r2SCAN+rVV10 predicts that MoZrSe3Te [P3m1, no. 156] has an enthalpy of formation of -0.8 eV atom⁻¹.

MACE-MPA-0 (machine-learned potential) gives Ta3SnSe6 [P63/mcm] a polycrystalline shear modulus in the Voigt-Reuss-Hill approximation of 31.58 GPa, an aggregate Young's modulus Y (VRH) of 80.21 GPa, an elastic constant C11 of 123.3 GPa, an elastic constant C12 of 40.51 GPa, an elastic constant C13 of 32.07 GPa and an elastic constant C33 of 80.62 GPa.

HSE06@PBE predicts that LiRbSO4 [P6_3, no. 173] has a calculated direct gap E_g,dir of 7.124 eV.

DFT-PBEsol gives Ti2NbZrSi4 [Cmmm, no. 65] an atomic volume of 15 A^3/atom.